DFT results

Crystal	System	Functional	Remark	C_Q (e²qQ/h) of ¹⁷O [MHz]
InGaZnO₄ in the amorphous phase	O atom (bonded to 3 In and 1 Zn; 2.75 Å from the defect) at an O vacancy (charge +2; the missing O was bonded to 3 In and 1 Zn; nearest metals Zn at 1.7 Å, In at 2.2 Å, In at 2.3 Å, Ga at 3.1 Å and Ga at 3.3 Å)	HSE06 on r2SCAN geometries	such values missed their lab check; a learned potential made the glass; includes a lasting rearrangement of the glass	3.44